First-principles data

Calculations on Au on Si's site next to S on Si's site in diamond cubic Si (space group Fd-3m) (charge -1, atom: Au with 3 Si at 2.34 Å and 1 S at 2.73 Å, part of the defect) with HSE06 ΔSCF on r2SCAN geometries (remark: such values missed their lab check, which had only other elements; the reference defect: the ground state's spin is unsure; one k-point can split like atoms by about 0.3 eV; the frozen core may make Au's shifts too large) yield a core-level Au 4f binding-energy shift (relative to Au on Si's site at charge -1) of -1.06 eV. With r2SCAN ΔSCF, we obtain for Au on Hf's site in monoclinic HfO2 (space group P21/c) (charge +1, atom: Au with 6 O at 1.97 to 2.11 Å, part of the defect) (remark: such values missed their lab check, which had only other elements; the frozen core may make Au's shifts too large; less sure, as charge may have moved towards the hole) a core-level Au 4f binding-energy shift (relative to Au on Hf's site at charge -3) of 4.89 eV and a final-state (screening) part of the Au 4f shift (relative to Au on Hf's site at charge -3) of -1.25 eV. With PBEsol ΔSCF on r2SCAN geometries, we obtain for Au on In's site in bixbyite In2O3 (space group Ia-3) (charge +2, on the In site with 6 O at 2.18 Å, atom: Au with 6 O at 2.03 Å, part of the defect) (remark: such values missed their lab check, which had only other elements; the frozen core may make Au's shifts too large; less sure, as charge may have moved towards the hole) a core-level Au 4f binding-energy shift (relative to Au on In's site at charge 0) of 2.70 eV. With PBEsol ΔSCF on r2SCAN geometries, we obtain for an Au(i) center in quartz (SiO2) (space group #154) (charge +1, atom: Au with 2 O at 2.07 Å, part of the defect) (remark: such values missed their lab check, which had only other elements; the frozen core may make Au's shifts too large) a core-level Au 4f binding-energy shift (relative to Au on Si's site at charge -3) of 5.24 eV.